{"compound": "GaN covered by a-Ba0.8Y0.2O1.1", "method": "r²SCAN with hybrid band edges", "remark": "a learned potential made the glass; this method failed a lab check: barrier for electrons", "electron barrier [eV]": 1.098}